Simulation summary

With harmonic transition-state theory on optB88-vdW//rev-vdW-DF2, we obtain for bond cleavage in MoOCl* yielding MoCl* and O* on the Mo/N-terminated (001) facet of β-phase Mo₂N (remark: the same calculation in rev-vdW-DF2 missed its lab check on barriers) a 200 °C forward rate constant, log10(k/s⁻¹) of -5.0, a 300 °C forward rate constant, log10(k/s⁻¹) of -1.8, a 400 °C forward rate constant, log10(k/s⁻¹) of 0.4 and a log10 of the reverse rate coefficient in s⁻¹ per surface site at 300 °C, for unit coverages of the reacting species of 7.8.
With harmonic transition-state theory on optB88-vdW//rev-vdW-DF2, we obtain for the reaction Ru(PhEt)* + O* → Ru(cyclo[C(CHCH3)CHCHCHCHCH])* + OH* on Ru(0001) (PhEt: ethylbenzene) (remark: the same calculation in rev-vdW-DF2 missed its lab check on barriers; the barrier may be too low, as DFT didn't follow the whole path) a lg(kf/s⁻¹) at 200 °C, site-normalised, unit coverages of -1.1, a lg(kf/s⁻¹) at 300 °C, site-normalised, unit coverages of 1.4, a lg(kf/s⁻¹) at 400 °C, site-normalised, unit coverages of 3.1 and a log10 of the reverse rate coefficient in s⁻¹ per surface site at 300 °C, for unit coverages of the reacting species of 4.5.
Calculations on surface decomposition of Ti(CH₃)Cl₃* to Ti(CH₃)Cl₂* + Cl* on the Si termination of TiSi₂(111) in the C54 phase with harmonic transition-state theory on r²SCAN+rVV10//rev-vdW-DF2 (remark: the same calculation in rev-vdW-DF2 missed its lab check on barriers) yield a 200 °C forward rate constant, log10(k/s⁻¹) of 4.6, a 300 °C forward rate constant, log10(k/s⁻¹) of 6.1, a 400 °C forward rate constant, log10(k/s⁻¹) of 7.1 and a log₁₀ of the surface reaction probability per collision from the gas phase at 300 °C of -3.0.
With harmonic transition-state theory on rev-vdW-DF2, we obtain for the reaction Ir(MeCp)(chd)* + O* → Ir(cyclo[CH2CHCHCHCHCH])(MeCp)* + OH* on Ir(211) (chd: 1,3-cyclohexadiene) (remark: this method missed its lab check on barriers; a much lower path may exist) a lg(kf/s⁻¹) at 200 °C, site-normalised, unit coverages of -5.7, a lg(kf/s⁻¹) at 300 °C, site-normalised, unit coverages of -2.6 and a lg(kf/s⁻¹) at 400 °C, site-normalised, unit coverages of -0.4.
Calculations on the reaction SiBr* → Br* + Si* on Si-terminated hexagonal MoSi2(10-11) with harmonic transition-state theory on optB88-vdW//rev-vdW-DF2 (remark: the same calculation in rev-vdW-DF2 missed its lab check on barriers) yield a 200 °C forward rate constant, log10(k/s⁻¹) of 6.6, a 300 °C forward rate constant, log10(k/s⁻¹) of 7.6 and a 400 °C forward rate constant, log10(k/s⁻¹) of 8.3.
With harmonic transition-state theory on optB88-vdW//rev-vdW-DF2, we obtain for *CH₃NH₂ → *CH₂NH₂ + *H over Rh(111) (remark: the same calculation in rev-vdW-DF2 missed its lab check on barriers) a 200 °C forward rate constant, log10(k/s⁻¹) of 4.6, a 300 °C forward rate constant, log10(k/s⁻¹) of 5.9, a 400 °C forward rate constant, log10(k/s⁻¹) of 6.9, a log10 of the reverse rate coefficient in s⁻¹ per surface site at 300 °C, for unit coverages of the reacting species of 5.5 and a log₁₀ of the surface reaction probability per collision from the gas phase at 300 °C of -0.1.
With harmonic transition-state theory on RPBE//rev-vdW-DF2, we obtain for *CH₃NHCH₂ → *CH₃NHCH + *H over Mo(110) a 200 °C forward rate constant, log10(k/s⁻¹) of 8.2, a 300 °C forward rate constant, log10(k/s⁻¹) of 9.1, a 400 °C forward rate constant, log10(k/s⁻¹) of 9.7 and a log10 of the reverse rate coefficient in s⁻¹ per surface site at 300 °C, for unit coverages of the reacting species of 5.2.
Calculations on the reaction TiCl4* + AlCl2* → AlCl3* + TiCl3* on Al-terminated Al3Ti(110) with harmonic transition-state theory on r²SCAN+rVV10//rev-vdW-DF2 (remark: the same calculation in rev-vdW-DF2 missed its lab check on barriers; may include the slab's own magnetism) yield a lg(kf/s⁻¹) at 200 °C, site-normalised, unit coverages of 9.1, a lg(kf/s⁻¹) at 300 °C, site-normalised, unit coverages of 9.7, a lg(kf/s⁻¹) at 400 °C, site-normalised, unit coverages of 10.1 and a log10 of the reverse rate coefficient in s⁻¹ per surface site at 300 °C, for unit coverages of the reacting species of 9.9.
Calculations on the reaction Al(EtCp)* → Al* + (EtCp)* on Al/Ni-terminated NiAl(110) with harmonic transition-state theory on RPBE//rev-vdW-DF2 yield a 200 °C forward rate constant, log10(k/s⁻¹) of -11.3, a 300 °C forward rate constant, log10(k/s⁻¹) of -7.0, a 400 °C forward rate constant, log10(k/s⁻¹) of -4.0, a log10 of the reverse rate coefficient in s⁻¹ per surface site at 300 °C, for unit coverages of the reacting species of 10.2 and a log₁₀ of the surface reaction probability per collision from the gas phase at 300 °C of -11.0.
With harmonic transition-state theory on r²SCAN+rVV10//rev-vdW-DF2, we obtain for bond scission in adsorbed SiH₂Cl yielding SiHCl* + H* on the Ni/Si termination of NiSi(010) (Miller indices for b < a < c) (remark: the same calculation in rev-vdW-DF2 missed its lab check on barriers; the barrier may be too low, as DFT didn't follow the whole path) a 200 °C forward rate constant, log10(k/s⁻¹) of 10.9, a 300 °C forward rate constant, log10(k/s⁻¹) of 11.3, a 400 °C forward rate constant, log10(k/s⁻¹) of 11.6 and a log10 of the reverse rate coefficient in s⁻¹ per surface site at 300 °C, for unit coverages of the reacting species of 3.5.
With harmonic transition-state theory on optB88-vdW//rev-vdW-DF2, we obtain for the bond-breaking step that turns adsorbed CHNH into adsorbed HCN plus hydrogen adatom on Al/Sc-terminated Al₃Sc(111) (remark: the same calculation in rev-vdW-DF2 missed its lab check on barriers) a 200 °C forward rate constant, log10(k/s⁻¹) of 2.3, a 300 °C forward rate constant, log10(k/s⁻¹) of 4.2, a 400 °C forward rate constant, log10(k/s⁻¹) of 5.6 and a log10 of the reverse rate coefficient in s⁻¹ per surface site at 300 °C, for unit coverages of the reacting species of 3.3.
Calculations on the reaction SiCl2F* → SiCl2* + F* on Co/Si-terminated CoSi(100) with harmonic transition-state theory on RPBE//rev-vdW-DF2 yield a 200 °C forward rate constant, log10(k/s⁻¹) of 7.6, a 300 °C forward rate constant, log10(k/s⁻¹) of 8.7, a 400 °C forward rate constant, log10(k/s⁻¹) of 9.4 and a log10 of the reverse rate coefficient in s⁻¹ per surface site at 300 °C, for unit coverages of the reacting species of 13.1.